Computed values

## ZnInGaO4 (R3m), Be on In's site, with the pure elements as reservoirs
rev-vdW-DF2 with HSE06 band edges results
remark: not checked against measurements
defect formation enthalpy with the Fermi energy at midgap: 0.82 eV
equilibrium charge state for a mid-gap Fermi level: -1 e

## orthorhombic Sb2Se3 (Pnma), Zn on Sb's site, on the 4c site with 6 Se neighbours at a mean 2.95 Å, with the pure elements as reservoirs
HSE06 results
remark: not checked against measurements
defect formation enthalpy with the Fermi energy at midgap: -0.46 eV
equilibrium charge state for a mid-gap Fermi level: -1 e
formation energy at the VBM for charge state +1: -0.59 eV
formation energy at the VBM for charge state -1: 0.27 eV

## zinc-blende GaSb (F-43m), Zn on Ga's site, with the pure elements as reservoirs
r2SCAN+rVV10 with HSE06 band edges results
remark: an unsure finite-size correction; not checked against measurements
defect formation enthalpy with the Fermi energy at midgap: 0.17 eV
equilibrium charge state for a mid-gap Fermi level: -1 e

## monoclinic Al3N4Y (Cm, #8), substitutional B impurity at the N site, ordered alloy, 2a site coordinated by 2 Al and 2 Y at an average distance of 1.99 Å, under the growth conditions most favorable for this defect, Δμ_B = -0.57 eV and Δμ_N = -2.89 eV relative to the elemental phases
r2SCAN with HSE06 band edges results
remark: the host itself is unstable; the chemical potentials are unsure; not checked against measurements
defect formation enthalpy with the Fermi energy at midgap: 1.04 eV

## rhombohedral ordered PbZr0.5Ti0.5O3 (R3m, #160), substitutional H impurity at the O site, 9b site, 1 Ti and 1 Zr neighbors at an average distance of 2.05 Å, chemical potentials set to those of the pure elements
rev-vdW-DF2 with HSE06 band edges results
remark: not checked against measurements
defect formation enthalpy with the Fermi energy at midgap: 3.55 eV
equilibrium charge state for a mid-gap Fermi level: 1 e

## orthorhombic germanium selenide, substitutional In impurity at the Ge site, chemical potentials referenced to the elemental phases
rev-vdW-DF2 with HSE06 band edges results
remark: not checked against measurements
defect formation enthalpy with the Fermi energy at midgap: -0.11 eV
equilibrium charge state for a mid-gap Fermi level: -1 e

## t-tellurium, substitutional Ge, chemical potentials referenced to the elemental phases
rev-vdW-DF2 with HSE06 band edges results
remark: an unsure finite-size correction; not checked against measurements
defect formation enthalpy with the Fermi energy at midgap: 0.47 eV
equilibrium charge state for a mid-gap Fermi level: -2 e

## zinc-blende AlAs (F-43m), Ge on Al's site, with the pure elements as reservoirs
r2SCAN with HSE06 band edges results
remark: not checked against measurements
defect formation enthalpy with the Fermi energy at midgap: 1.46 eV
equilibrium charge state for a mid-gap Fermi level: 1 e

## rhombohedral yttrium oxyfluoride (R-3m, #166), As at an interstitial site, chemical potentials referenced to the elemental phases
r2SCAN with HSE06 band edges results
remark: a lower state may be missing; the guest may have taken a host atom's site; an unsure finite-size correction; not checked against measurements
defect formation enthalpy with the Fermi energy at midgap: 6.58 eV
equilibrium charge state for a mid-gap Fermi level: 3 e

## 4H-silicon carbide, substitutional Y impurity at the Si site, Wyckoff 2a site with 4 C neighbours, mean distance 1.88 Å, chemical potentials set to the elemental phases
HSE06 results
remark: a hybrid suits this metal reservoir poorly; not checked against measurements
defect formation enthalpy with the Fermi energy at midgap: 3.49 eV
equilibrium charge state for a mid-gap Fermi level: -1 e
formation energy at the VBM for charge state +1: 4.09 eV
formation energy at the VBM for charge state 0: 4.27 eV
formation energy at the VBM for charge state -1: 5.06 eV

## zincblende Ge0.5Si0.5, substitutional Sc impurity at the Ge site, chemical potentials referenced to the elemental phases
r2SCAN with HSE06 band edges results
remark: not checked against measurements
defect formation enthalpy with the Fermi energy at midgap: 2.14 eV
equilibrium charge state for a mid-gap Fermi level: -1 e

## zincblende indium arsenide, substitutional Fe impurity at the In site, chemical potentials referenced to the elemental phases
r2SCAN+rVV10 with HSE06 band edges results
remark: not checked against measurements
defect formation enthalpy with the Fermi energy at midgap: 1.52 eV
equilibrium charge state for a mid-gap Fermi level: 0.00 e

## monoclinic ZrO2 (P21/c), Y on Zr's site, with the pure elements as reservoirs
HSE06 results
remark: a hybrid suits this metal reservoir poorly; not checked against measurements
defect formation enthalpy with the Fermi energy at midgap: 0.84 eV
equilibrium charge state for a mid-gap Fermi level: -1 e
formation energy at the VBM for charge state -1: 3.48 eV

## α-arsenic telluride (C2/m, #12), substitutional Zn impurity at the As site, 4i site, CN = 6 (Te), d_avg = 2.88 Å, each μ equal to that of the pure element
HSE06 results
remark: not checked against measurements
defect formation enthalpy with the Fermi energy at midgap: -0.59 eV
equilibrium charge state for a mid-gap Fermi level: -1 e
formation energy at the VBM for charge state +1: -0.35 eV
formation energy at the VBM for charge state -1: -0.21 eV

## sinoite (disilicon dinitride oxide), As at an interstitial site, chemical potentials referenced to the elemental phases
rev-vdW-DF2 with HSE06 band edges results
remark: a lower state may be missing; not checked against measurements
defect formation enthalpy with the Fermi energy at midgap: 4.96 eV
equilibrium charge state for a mid-gap Fermi level: 1 e

## wurtzite gallium nitride, F at an interstitial site, chemical potentials referenced to the elemental phases
rev-vdW-DF2 with HSE06 band edges results
remark: a lower state may be missing; not checked against measurements
defect formation enthalpy with the Fermi energy at midgap: 0.30 eV
equilibrium charge state for a mid-gap Fermi level: -1 e

## 2H-tungsten disulfide, substitutional Cu impurity at the W site, chemical potentials referenced to the elemental phases
rev-vdW-DF2 with HSE06 band edges results
remark: not checked against measurements
defect formation enthalpy with the Fermi energy at midgap: 5.30 eV
equilibrium charge state for a mid-gap Fermi level: -1 e

## cubic perovskite strontium titanate, substitutional B impurity at the O site, chemical potentials referenced to the elemental phases
rev-vdW-DF2 with HSE06 band edges results
remark: an unsure finite-size correction; not checked against measurements
defect formation enthalpy with the Fermi energy at midgap: -0.62 eV
equilibrium charge state for a mid-gap Fermi level: 5 e

## rutile GeO2 (P42/mnm), Sn on Ge's site, with the pure elements as reservoirs
rev-vdW-DF2 with HSE06 band edges results
remark: not checked against measurements
defect formation enthalpy with the Fermi energy at midgap: 0.82 eV
equilibrium charge state for a mid-gap Fermi level: 0.00 e

## Ta3N5 (Cmcm), Zr on Ta's site, on the 4c site with 6 N neighbours at a mean 2.08 Å, with the pure elements as reservoirs
r2SCAN with HSE06 band edges results
remark: not checked against measurements
defect formation enthalpy with the Fermi energy at midgap: -0.42 eV
equilibrium charge state for a mid-gap Fermi level: -1 e

## 2H-molybdenum disulfide, substitutional B impurity at the Mo site, chemical potentials referenced to the elemental phases
HSE06 results
remark: a hybrid suits this metal reservoir poorly; not checked against measurements
defect formation enthalpy with the Fermi energy at midgap: 5.19 eV
equilibrium charge state for a mid-gap Fermi level: -1 e
formation energy at the VBM for charge state 0: 5.62 eV
formation energy at the VBM for charge state -1: 5.92 eV
formation energy at the VBM for charge state -2: 6.97 eV

## YAG (YAG) (Ia-3d, #230), Ta at an interstitial site, chemical potentials referenced to the elemental phases
rev-vdW-DF2 with HSE06 band edges results
remark: a lower state may be missing; an unsure finite-size correction; not checked against measurements
defect formation enthalpy with the Fermi energy at midgap: 4.36 eV
equilibrium charge state for a mid-gap Fermi level: 4 e

## rhombohedral antimony telluride (R-3m, #166), substitutional Na impurity at the Sb site, chemical potentials referenced to the elemental phases
rev-vdW-DF2 with HSE06 band edges results
remark: an unsure finite-size correction; not checked against measurements
defect formation enthalpy with the Fermi energy at midgap: -1.36 eV
equilibrium charge state for a mid-gap Fermi level: -2 e

## orthorhombic hafnium oxide (Pca21, #29), W at an interstitial site, chemical potentials referenced to the elemental phases
r2SCAN with HSE06 band edges results
remark: a lower state may be missing; not checked against measurements
defect formation enthalpy with the Fermi energy at midgap: 6.49 eV
equilibrium charge state for a mid-gap Fermi level: 2 e

## B4C (Cm), Ge on C's site, on the 2a site with 6 B neighbours at a mean 1.74 Å, with the pure elements as reservoirs
r2SCAN with HSE06 band edges results
remark: not checked against measurements
defect formation enthalpy with the Fermi energy at midgap: 2.54 eV
equilibrium charge state for a mid-gap Fermi level: 0.00 e

## GaAl7N8 (Cm), Bi on Ga's site, an ordered alloy, with the pure elements as reservoirs
r2SCAN with HSE06 band edges results
remark: not checked against measurements
defect formation enthalpy with the Fermi energy at midgap: 5.83 eV
equilibrium charge state for a mid-gap Fermi level: 1 e

## BN (F-43m), interstitial P, with the pure elements as reservoirs
r2SCAN with HSE06 band edges results
remark: a lower state may be missing; the guest may have taken a host atom's site; not checked against measurements
defect formation enthalpy with the Fermi energy at midgap: 14.74 eV
equilibrium charge state for a mid-gap Fermi level: 1 e

## tetragonal tin monoxide, substitutional Al impurity at the Sn site, chemical potentials referenced to the elemental phases
r2SCAN+rVV10 with HSE06 band edges results
remark: an unsure finite-size correction; not checked against measurements
defect formation enthalpy with the Fermi energy at midgap: -1.83 eV
equilibrium charge state for a mid-gap Fermi level: 1 e

## monoclinic ordered Sc0.125Al0.875N (Cm, #8), substitutional B impurity at the Sc site, chemically ordered alloy, elemental reservoirs (Δμi = 0 for all species)
rev-vdW-DF2 with HSE06 band edges results
remark: not checked against measurements
defect formation enthalpy with the Fermi energy at midgap: 1.68 eV
equilibrium charge state for a mid-gap Fermi level: 0.00 e

## ceria (CeO2) (Fm-3m), La on Ce's site, with the pure elements as reservoirs
rev-vdW-DF2 with HSE06 band edges results
remark: not checked against measurements
defect formation enthalpy with the Fermi energy at midgap: 1.44 eV
equilibrium charge state for a mid-gap Fermi level: -1 e

## zircon (ZrSiO4), substitutional Gd impurity at the Si site, chemical potentials referenced to the elemental phases
HSE06 results
remark: the guest's 4f shell is frozen; not checked against measurements
defect formation enthalpy with the Fermi energy at midgap: 3.58 eV
equilibrium charge state for a mid-gap Fermi level: -1 e
formation energy at the VBM for charge state +3: 1.58 eV
formation energy at the VBM for charge state +2: 1.92 eV
formation energy at the VBM for charge state +1: 3.26 eV
formation energy at the VBM for charge state 0: 5.02 eV

## diamond cubic Si (Fd-3m), interstitial Pt, with the pure elements as reservoirs
r2SCAN with HSE06 band edges results
remark: a lower state may be missing; not checked against measurements
defect formation enthalpy with the Fermi energy at midgap: 1.14 eV
equilibrium charge state for a mid-gap Fermi level: 0.00 e